MoCl5 adsorbed on a full inhibitor layer of acetic acid (bound by AcOH + OH* → C2H3O2* + H2O; 5.6 per nm²) on Cu$_{2}$O(100) surface bearing 5.6 bridging OH groups per nm², representing the native oxide of copper (1.43 nm² cell, gas at 10 Pa) was studied in transition-state theory on r²SCAN+rVV10 (remark: not checked against measurements; its electronic state is in doubt; with estimated vibrations), where its log10 of the equilibrium fractional coverage of the molecular (non-dissociated) precursor state at 400 °C, ignoring its reactions equals -5.6.
MoCl5 adsorbed on a full inhibitor layer of 3-hexyne (bound by hexyne + H* → C6H11*; 2.5 per nm²), less one molecule per cell, on amorphous HfO2 with 6.7 OH per nm² (1.19 nm² cell, gas at 10 Pa) was studied in transition-state theory on r²SCAN+rVV10 (remark: not checked against measurements; one patch of a glass that a learned potential made; with estimated vibrations), where its log10 of the equilibrium fractional coverage of the molecular (non-dissociated) precursor state at 400 °C, ignoring its reactions equals -1.9.
Within transition-state theory on rev-vdW-DF2//r²SCAN+rVV10, benzotriazole adsorbed on bare Mo(110) surface (1.12 nm² cell, gas at 10 Pa) (remark: this method missed its lab check on desorption) is found to have a log10 of the equilibrium fractional coverage of the molecular (non-dissociated) precursor state at 250 °C, ignoring its reactions of 0.0.
Within transition-state theory on ωB97M-V//r²SCAN+rVV10, tetrakis(dimethylamido)hafnium adsorbed on a full inhibitor layer of dichlorodimethylsilane (bound by SiMe2Cl2 + H* → SiC2H6Cl* + HCl; 2.6 per nm²), less one molecule per cell, on a-Si$_{3}$N$_{4}$ with 4.3 NH$_{2}$/nm² and 4.3 NH/nm² (1.16 nm² cell, gas at 10 Pa) (remark: not checked against measurements; one patch of a glass that a learned potential made; the slab has a lower form; with estimated vibrations) is found to have a log10 of the equilibrium fractional coverage of the molecular (non-dissociated) precursor state at 250 °C, ignoring its reactions of -6.3.
Tricarbonyl(trimethylenemethane)ruthenium adsorbed on a-Al$_{2}$O$_{3}$ with a surface OH coverage of 7.2 per nm² (1.11 nm² cell, gas at 10 Pa) was studied in transition-state theory on r²SCAN+rVV10 (remark: not checked against measurements; one patch of a glass that a learned potential made; the slab has a lower form), where its log10 of the equilibrium fractional coverage of the molecular (non-dissociated) precursor state at 250 °C, ignoring its reactions equals -6.8.
Within transition-state theory on r²SCAN+rVV10, HfCl4 adsorbed on a full inhibitor layer of butylphosphonic acid (bound by BuPO3H2 + OH* → PC4H10O3* + H2O; 4.7 per nm²) on amorphous Ta2O5 with 4.7 OH per nm² (1.27 nm² cell, gas at 10 Pa) (remark: not checked against measurements; one patch of a glass that a learned potential made; the slab has a lower form; with estimated vibrations) is found to have a log10 of the equilibrium fractional coverage of the molecular (non-dissociated) precursor state at 250 °C, ignoring its reactions of -8.6.
Within transition-state theory on rev-vdW-DF2//r²SCAN+rVV10, bis(acetylacetonato)dicarbonylruthenium adsorbed on bare W(110) (1.48 nm² cell, gas at 10 Pa) (remark: this method missed its lab check on desorption; crowded by its periodic images; the adsorbed molecule has a nearly broken bond) is found to have a log10 of the equilibrium fractional coverage of the molecular (non-dissociated) precursor state at 250 °C, ignoring its reactions of 0.0.
MoO2Br2 adsorbed on clean TiN(100) (1.16 nm² cell, gas at 10 Pa) was studied in transition-state theory on optB88-vdW//r²SCAN+rVV10 (remark: not checked against measurements), where its log10 of the equilibrium fractional coverage of the molecular (non-dissociated) precursor state at 250 °C, ignoring its reactions equals 0.0.
(2,4-dimethylpentadienyl)(ethylcyclopentadienyl)ruthenium adsorbed on AlN(0001) with θ(NH$_{2}$) = 0.75 and θ(NH$_{3}$) = 0.25 per top-layer Al atom (1.00 nm² cell, gas at 10 Pa) was studied in transition-state theory on r²SCAN+rVV10 (remark: not checked against measurements; crowded by its periodic images; the polar slab has an unscreened field), where its log10 of the equilibrium fractional coverage of the molecular (non-dissociated) precursor state at 250 °C, ignoring its reactions equals -7.0.
Bis(ethylcyclopentadienyl)ruthenium adsorbed on a full inhibitor layer of 2,2,6,6-tetramethyl-3,5-heptanedione (enol) (bound by Hthd + OH* → C11H19O2* + H2O; 1.4 per nm²), less one molecule per cell, on a-SiO$_{2}$ with a surface OH coverage of 4.1 per nm² (1.45 nm² cell, gas at 10 Pa) was studied in transition-state theory on r²SCAN+rVV10 (remark: not checked against measurements; one patch of a glass that a learned potential made; the slab has a lower form; with estimated vibrations), where its log10 of the equilibrium fractional coverage of the molecular (non-dissociated) precursor state at 250 °C, ignoring its reactions equals -5.6.
Bis(acetylacetonato)dicarbonylruthenium adsorbed on clean C54-TiSi$_{2}$(001) (1.57 nm² cell, gas at 10 Pa) was studied in transition-state theory on optB88-vdW//r²SCAN+rVV10 (remark: not checked against measurements; a lower, reacted state exists; includes a rearrangement of the surface; the adsorbed molecule has a nearly broken bond; the slab has a lower form), where its log10 of the equilibrium fractional coverage of the molecular (non-dissociated) precursor state at 250 °C, ignoring its reactions equals 0.0.
Within transition-state theory on optB88-vdW//r²SCAN+rVV10, dichlorobis(cyclopentadienyl)hafnium adsorbed on a full inhibitor layer of aniline (bound by aniline → C6H6N* + ½ H2; 1.9 per nm²) on bare Ru(0001) surface (1.57 nm² cell, gas at 10 Pa) (remark: not checked against measurements; with estimated vibrations) is found to have a log10 of the equilibrium fractional coverage of the molecular (non-dissociated) precursor state at 250 °C, ignoring its reactions of -3.5.
MoO2Cl2 adsorbed on a full inhibitor layer of ethanol (bound by EtOH → C2H5O* + ½ H2; 4.7 per nm²), less one molecule per cell, on bare Cu(111) (1.48 nm² cell, gas at 10 Pa) was studied in transition-state theory on rev-vdW-DF2//r²SCAN+rVV10 (remark: not checked against measurements; a better pose may have been missed; the inhibitors move aside, over an unknown barrier; with estimated vibrations), where its log10 of the equilibrium fractional coverage of the molecular (non-dissociated) precursor state at 400 °C, ignoring its reactions equals -4.4.
Bis(ethylcyclopentadienyl)ruthenium adsorbed on a full inhibitor layer of 3-hexyne (bound by hexyne + H* → C6H11*; 3.0 per nm²), less one molecule per cell, on hydroxylated monoclinic ZrO2(-111), with 4.5 bridging OH per nm² (1.33 nm² cell, gas at 10 Pa) was studied in transition-state theory on r²SCAN+rVV10 (remark: not checked against measurements; the reference layer relaxed to a lower form; with estimated vibrations), where its log10 of the equilibrium fractional coverage of the molecular (non-dissociated) precursor state at 250 °C, ignoring its reactions equals -7.5.
Mo(CO)6 adsorbed on wurtzite CoO(0001) with 5.7 bridging OH per nm² (a model of cobalt's native oxide) (1.40 nm² cell, gas at 10 Pa) was studied in transition-state theory on HSE06-D3(BJ)//r²SCAN+rVV10 (remark: not checked against measurements), where its log10 of the equilibrium fractional coverage of the molecular (non-dissociated) precursor state at 250 °C, ignoring its reactions equals -7.2.